Computed values

| formula | system | method | remark | result |
|---|---|---|---|---|
| the aqueous oxidation of the Ge-Ge bond of Ge(OH)2F-GeH3 (a cluster model of germanium) by H2O2 | 3 further explicit waters, etchant at 1 mol/L, multistep oxidation | LC-ωPBE-D3(BJ)/SMD//B3LYP-D4 | this method missed its lab check; the change with temperature is unreliable; ωB97M-V's barriers for Ge and SiGe are far above those from measured etch rates | common logarithm of the transition-state theory (TST) rate per bond per second in 1 molar etchant at 80 °C -9.5 |
| cleavage of the Si–N bond of the silicon nitride cluster model SiF<sub>3</sub>-NHSiH<sub>3</sub> by HF in aqueous solution | 1 extra explicit H2O, 1 M etchant, associative mechanism | LC-ωPBE-D3(BJ)/SMD//B3LYP-D4 | this method missed its lab check; the change with temperature is unreliable; rough, as its top isn't a saddle; ωB97M-V's Si-N barriers are far below those from measured etch rates | common logarithm of the transition-state theory (TST) rate per bond per second in 1 molar etchant at 80 °C 4.0 |
| water attack that cleaves the Sn–N bond of the oxidized tin nitride surface model SnF<sub>3</sub>-NHSn(OH)<sub>3</sub> in an aqueous medium | hydrolyzed in pure water, 3 more waters included explicitly | r2SCAN-D4/SMD//B3LYP-D4 | this method missed its lab check; the change with temperature is unreliable; the metal has fewer neighbors than in many solids, so may react far more easily than its film; the metal may hold too few waters; ωB97M-V's barriers on metals are below measured ones; forms with a further bridge, which can be much lower, were left out | log10 of the pseudo-first-order Eyring rate constant per bond in s⁻¹ at 80 °C in pure water -0.5; log10 of the pseudo-first-order Eyring rate constant per bond in s⁻¹ at 160 °C in pure water 2.1 |
| the aqueous cleavage of the Si-O bond of Si(OSiH3)(OH)F-OSiH3 (a cluster model of SiO2) by H2F3⁻ | 3 further explicit waters, etchant at 1 mol/L, associative path | ωB97M-V/C-PCM//B3LYP-D4 | this method missed its lab check; the change with temperature is unreliable | common logarithm of the transition-state theory (TST) rate per bond per second in 1 molar etchant at 80 °C 5.2 |
| water attack that cleaves the Zr–N bond of the oxidized zirconium nitride surface model Zr(OH)<sub>3</sub>-NHZr(OH)<sub>3</sub> in an aqueous medium | hydrolyzed in pure water, 3 more waters included explicitly | PBE0-D3(BJ)/SMD//B3LYP-D4 | this method missed its lab check; the change with temperature is unreliable; rough, as its top isn't a saddle; the metal has fewer neighbors than in many solids, so may react far more easily than its film; the metal may hold too few waters; ωB97M-V's barriers on metals are below measured ones; forms with a further bridge, which can be much lower, were left out | log10 of the pseudo-first-order Eyring rate constant per bond in s⁻¹ at 80 °C in pure water 6.0; log10 of the pseudo-first-order Eyring rate constant per bond in s⁻¹ at 160 °C in pure water 7.1 |
| hydrolytic cleavage of the tungsten–oxygen bond of the WO<sub>3</sub> model compound WO<sub>2</sub>(OH)-OWO<sub>2</sub>OH by H<sub>3</sub>O⁺ in aqueous acid | 3 additional explicit water molecules, 1 M etchant, hydrolysis | PBE0-D3(BJ)/SMD//B3LYP-D4 | this method missed its lab check; the change with temperature is unreliable; the metal has fewer neighbors than in many solids, so may react far more easily than its film; the metal may hold too few waters; ωB97M-V's barriers on metals are below measured ones; forms with a further bridge, which can be much lower, were left out | common logarithm of the transition-state theory (TST) rate per bond per second in 1 molar etchant at 80 °C 5.5; common logarithm of the transition-state theory (TST) rate per bond per second in 1 molar etchant at 160 °C 4.8 |
| the aqueous cleavage of the In-N bond of In(OH)F(H2O)-NHIn(OH)2(H2O) (a cluster model of InN) by acid hydrolysis with H3O⁺ | 3 further explicit waters, etchant at 1 mol/L, hydrolysis | PBE0-D3(BJ)/SMD//B3LYP-D4 | this method missed its lab check; the change with temperature is unreliable; the metal has fewer neighbors than in many solids, so may react far more easily than its film; the metal may hold too few waters; ωB97M-V's barriers on metals are below measured ones; forms with a further bridge, which can be much lower, were left out | common logarithm of the transition-state theory (TST) rate per bond per second in 1 molar etchant at 80 °C 2.0; common logarithm of the transition-state theory (TST) rate per bond per second in 1 molar etchant at 160 °C 3.8 |
| HF<sub>2</sub>⁻ attack on a Ge(OH)<sub>3</sub>-OGe(OH)<sub>3</sub> cluster representing GeO<sub>2</sub> with Ge–O bond rupture in aqueous medium | microsolvated by 6 extra waters, 1 mol/L etchant, associative route | ωB97M-V/C-PCM//B3LYP-D4 | this method missed its lab check; the change with temperature is unreliable | common logarithm of the transition-state theory (TST) rate per bond per second in 1 molar etchant at 80 °C 8.3 |
| aqueous F⁻ attack on the Si-H bond of Si(SiH<sub>3</sub>)(OH)<sub>2</sub>-H, a cluster model of silicon, in the presence of NH<sub>4</sub>⁺ | 1 M pre-complexed etchant, +3 explicit H2O, associative route | LC-ωPBE-D3(BJ)/SMD//B3LYP-D4 | this method missed its lab check; the change with temperature is unreliable | decadic logarithm of the Eyring–Polanyi rate per bond in s⁻¹ at 80 °C with the pre-formed etchant complex at 1 mol dm⁻³ 0.7 |
| Si-H cleavage by HF<sub>2</sub>⁻(aq) in SiH<sub>2</sub>(OH)-H | microsolvated by 3 extra waters, 1 mol/L etchant, associative route | DLPNO-CCSD(T)/CBS//B3LYP-D4 plus ωB97M-V/SMD solvation | this method missed its lab check; the change with temperature is unreliable | common logarithm of the transition-state theory (TST) rate per bond per second in 1 molar etchant at 80 °C 2.7 |
| the aqueous cleavage of the Ti-N bond of Ti(OOH)(OH)2-NHTi(OH)3 (a cluster model of titanium nitride in peroxide) by water | 3 further explicit waters, in pure water, hydrolysis | ωB97M-V/C-PCM//B3LYP-D4 | this method missed its lab check; the change with temperature is unreliable; the metal has fewer neighbors than in many solids, so may react far more easily than its film; the metal may hold too few waters; ωB97M-V's barriers on metals are below measured ones; forms with a further bridge, which can be much lower, were left out | log10 of the pseudo-first-order Eyring rate constant per bond in s⁻¹ at 80 °C in pure water 9.3 |
| the aqueous cleavage of the Sn-O bond of Sn(OH)3-OGa(OH)2(H2O) (a cluster model of an oxide of In, Ga, Zn or Sn, such as IGZO or ITO) by acid hydrolysis with H3O⁺ | 3 further explicit waters, etchant at 1 mol/L, hydrolysis | ωB97M-V/C-PCM//B3LYP-D4 | this method missed its lab check; the change with temperature is unreliable; the metal has fewer neighbors than in many solids, so may react far more easily than its film; the metal may hold too few waters; ωB97M-V's barriers on metals are below measured ones; forms with a further bridge, which can be much lower, were left out | common logarithm of the transition-state theory (TST) rate per bond per second in 1 molar etchant at 80 °C 4.5; common logarithm of the transition-state theory (TST) rate per bond per second in 1 molar etchant at 160 °C 5.8 |
| aqueous-phase rupture of the W–O linkage in WO<sub>2</sub>(OH)-OWO<sub>2</sub>OH, a cluster mimicking WO<sub>3</sub>, by HF<sub>2</sub>⁻ in the presence of NH<sub>4</sub>⁺ | 3 more waters included explicitly, 1 mol dm⁻³ etchant with its components already associated, metal first takes up the new ligand | r2SCAN-D4/SMD//B3LYP-D4 | this method missed its lab check; the change with temperature is unreliable; the vibrations don't confirm a saddle; the metal has fewer neighbors than in many solids, so may react far more easily than its film; the metal may hold too few waters; ωB97M-V's barriers on metals are below measured ones; forms with a further bridge, which can be much lower, were left out | decadic logarithm of the Eyring–Polanyi rate per bond in s⁻¹ at 80 °C with the pre-formed etchant complex at 1 mol dm⁻³ 5.0 |
| aqueous-phase rupture of the Si–Ge linkage in SiH(GeH<sub>3</sub>)(OH)-GeH<sub>3</sub>, a cluster mimicking SiGe, by OH⁻ in the presence of N(CH<sub>3</sub>)<sub>4</sub>⁺ | 1 M pre-complexed etchant, +3 explicit H2O, associative route | ωB97M-V/C-PCM//B3LYP-D4 | this method missed its lab check; the change with temperature is unreliable; ωB97M-V's barriers for Ge and SiGe are far above those from measured etch rates | decadic logarithm of the Eyring–Polanyi rate per bond in s⁻¹ at 80 °C with the pre-formed etchant complex at 1 mol dm⁻³ 5.5 |
| the aqueous oxidation of the Si-H bond of SiH-H on an edge of a ten-atom cage cut from silicon and capped with H, as on a (100) face (a cluster model of silicon) by H2O2 with NH3 | 3 further explicit waters, etchant at 1 mol/L, its parts already together, multistep oxidation | PBE0-D3(BJ)/SMD//B3LYP-D4 | this method missed its lab check; the change with temperature is unreliable | decadic logarithm of the Eyring–Polanyi rate per bond in s⁻¹ at 80 °C with the pre-formed etchant complex at 1 mol dm⁻³ -2.3 |
| cleavage of the Ge–O bond by H<sub>3</sub>PO<sub>4</sub> in water for the Ge(OH)<sub>3</sub>-OSiH<sub>3</sub> cluster model of oxidized SiGe | microsolvated by 6 extra waters, 1 mol/L etchant, associative route | PBE0-D3(BJ)/SMD//B3LYP-D4 | this method missed its lab check; the change with temperature is unreliable | common logarithm of the transition-state theory (TST) rate per bond per second in 1 molar etchant at 80 °C 3.5; common logarithm of the transition-state theory (TST) rate per bond per second in 1 molar etchant at 160 °C 3.1 |
| Ge–H bond scission in GeF<sub>3</sub>-H by F⁻(aq) | microsolvated by 3 extra waters, 1 mol/L etchant, associative route | ωB97M-V/SMD//B3LYP-D4 | this method missed its lab check; the change with temperature is unreliable; ωB97M-V's barriers for Ge and SiGe are far above those from measured etch rates | common logarithm of the transition-state theory (TST) rate per bond per second in 1 molar etchant at 80 °C -1.9 |
| oxidative attack of aqueous HO<sub>2</sub>⁻ on the Si–Sn bond of the SiF<sub>3</sub>–SnH<sub>3</sub> cluster model of SiGeSn | stepwise oxidation mechanism, 3 additional explicit waters, etchant concentration 1 mol/L | ωB97M-V/SMD//B3LYP-D4 | this method missed its lab check | common logarithm of the transition-state theory (TST) rate per bond per second in 1 molar etchant at 25 °C 5.6 |
| aqueous oxidation of the Si-Ge bond of Si(OH)2-Ge on an edge of a ten-atom cage cut from silicon and capped with H, as on a (100) face, with Si elsewhere (a cluster model of SiGe) by peracetic acid | stepwise oxidation mechanism, 3 additional explicit waters, etchant concentration 1 mol/L | ωB97M-V/C-PCM//B3LYP-D4 | this method missed its lab check; the change with temperature is unreliable; ωB97M-V's barriers for Ge and SiGe are far above those from measured etch rates | common logarithm of the transition-state theory (TST) rate per bond per second in 1 molar etchant at 80 °C -1.0 |
| cleavage of the Al–O bond of the aluminum silicate cluster model Al(OH)<sub>2</sub>(H<sub>2</sub>O)-OSi(OH)<sub>3</sub> by OH⁻ in water | 3 additional explicit water molecules, 1 M etchant, hydrolysis | DLPNO-CCSD(T)/CBS//B3LYP-D4 plus ωB97M-V/SMD solvation | this method missed its lab check; the change with temperature is unreliable; the metal has fewer neighbors than in many solids, so may react far more easily than its film; the metal may hold too few waters; ωB97M-V's barriers on metals are below measured ones; forms with a further bridge, which can be much lower, were left out | common logarithm of the transition-state theory (TST) rate per bond per second in 1 molar etchant at 80 °C 4.8 |
| OH⁻-induced rupture of the Si–Si bond in the model SiGe cluster SiF<sub>3</sub>-Si(SiH<sub>3</sub>)(GeH<sub>3</sub>)<sub>2</sub> in water | microsolvated by 3 extra waters, 1 mol/L etchant, associative route | LC-ωPBE-D3(BJ)/SMD//B3LYP-D4 | this method missed its lab check; the change with temperature is unreliable | common logarithm of the transition-state theory (TST) rate per bond per second in 1 molar etchant at 80 °C 3.1 |
| H<sub>2</sub>O<sub>2</sub>-induced oxidation in water of the Al–Sb linkage in an Al(OH)<sub>2</sub>(H<sub>2</sub>O)–SbH<sub>2</sub> cluster representing AlSb | stepwise oxidation mechanism, 3 additional explicit waters, etchant concentration 1 mol/L | ωB97M-V/C-PCM//B3LYP-D4 | this method missed its lab check; the change with temperature is unreliable; the metal has fewer neighbors than in many solids, so may react far more easily than its film; the metal may hold too few waters; ωB97M-V's barriers on metals are below measured ones | common logarithm of the transition-state theory (TST) rate per bond per second in 1 molar etchant at 80 °C 6.9 |
| wet-chemical oxidation of silicon by an aqueous HCl/H<sub>2</sub>O<sub>2</sub> mixture as modeled at the Si-Si bond of the Si(SiH<sub>3</sub>)<sub>3</sub>-SiH<sub>3</sub> cluster | 1 mol dm⁻³ preassociated etchant, 3 further water molecules treated explicitly, oxidation in one elementary step | ωB97M-V/C-PCM//B3LYP-D4 | this method missed its lab check; the change with temperature is unreliable | decadic logarithm of the Eyring–Polanyi rate per bond in s⁻¹ at 80 °C with the pre-formed etchant complex at 1 mol dm⁻³ -8.5 |
| aqueous oxidation of the Si-Si bond of Si(NH2)3-SiH3 (a cluster model of silicon-rich nitride) by HO2⁻ | stepwise oxidation mechanism, 3 additional explicit waters, etchant concentration 1 mol/L | ωB97M-V/C-PCM//B3LYP-D4 | this method missed its lab check; the change with temperature is unreliable | common logarithm of the transition-state theory (TST) rate per bond per second in 1 molar etchant at 80 °C 5.6 |